Q: What does rev-vdW-DF2//r2SCAN+rVV10 give for the reaction Zn(NH2)2* → Zn vacancy + Zn(NH2)2(g) at a top Zn atom (originally bonded to 4 F and 1 O) on fluorinated w-ZnO(101̄0) (11.9 F/nm²) (1.34 nm² slab cell) (remark: not checked against measurements; the surface is metastable, as it has a lower form)?
A: The desorption energy (E_des) of the etch product is 3.08 eV.

Task: estimate the ωB97M-V//r2SCAN+rVV10 result for the reaction Ga(hfac)3* → Ga vacancy + Ga(hfac)3(g) at a top Ga atom (originally bonded to 5 F) on amorphous-phase GaF₃ (1.39 nm² slab cell) (remark: not checked against measurements; a state may be metastable; crowded by its periodic images; one site of one small amorphous model).
Answer: desorption energy (E_des) of the etch product 1.72 eV

Task: estimate the RPBE//r2SCAN+rVV10 result for the reaction Al(hfac)3* + 3 H* (on O) → Al vacancy holding 3 H + Al(hfac)3(g) at a top Al atom (originally bonded to 3 O) on clean α-Al₂O₃(0001) surface (1.37 nm² slab cell) (remark: not checked against measurements; a state may be metastable; crowded by its periodic images).
Answer: desorption energy (E_des) of the etch product 0.66 eV

Q: What does r2SCAN+rVV10 give for the reaction Hf(tfac)4* + 4 H* (on O) → Hf vacancy holding 4 H + Hf(tfac)4(g) (tfac = trifluoroacetylacetonate) at a top Hf atom (originally bonded to 5 O) on bare a-HfO₂ (1.19 nm² slab cell) (remark: not checked against measurements; a state may be metastable; crowded by its periodic images; one patch of a glass that a learned potential made)?
A: The desorption energy (E_des) of the etch product is 2.62 eV.

Task: estimate the ωB97M-V//r2SCAN+rVV10 result for the reaction Zr(C2H5)* + 3 F* → ZrF3(C2H5)(g) at the added Zr atom (originally bonded to 6 F) on β-ZrF₄(100) + 1 ZrF₄ unit (1.54 nm² slab cell) (remark: not checked against measurements).
Answer: desorption energy (E_des) of the etch product 2.37 eV

Q: What does r2SCAN+rVV10 give for the reaction Al(C2H5)2* + F* → Al vacancy + AlF(C2H5)2(g) at a top Al atom (originally bonded to 5 F) on amorphous-phase AlF₃ (1.39 nm² slab cell) (remark: not checked against measurements; a state may be metastable; one site of one small amorphous model)?
A: The desorption energy (E_des) of the etch product is 3.19 eV.

Q: What does HSE06-D3(BJ)//r2SCAN+rVV10 give for the reaction Hf(py)2* + 4 F* → Hf vacancy + HfF4(py)2(g) (py = pyridine) at a top Hf atom (originally bonded to 6 F) on amorphous-phase HfF₄ (1.39 nm² slab cell) (remark: not checked against measurements; a state may be metastable; one site of one small amorphous model)?
A: The desorption energy (E_des) of the etch product is 3.33 eV.

Q: What does HSE06-D3(BJ)//r2SCAN+rVV10 give for the reaction ZrCl3* + F* → Zr vacancy + ZrFCl3(g) at a top Zr atom (originally bonded to 6 F) on beta-ZrF₄ (100) (1.54 nm² slab cell) (remark: not checked against measurements; a state may be metastable)?
A: The desorption energy (E_des) of the etch product is 2.62 eV.